First-principles data

Q: What does LDA+U give for In₂AlGaZn₂O₈ in R3m, No. 160 (remark: doubtful: the cell and its end members may not have kept one structure)?
A: The enthalpy of mixing ΔH_mix from the R3m end members InGaZnO₄ and InAlZnO₄ is 1.514 meV atom⁻¹.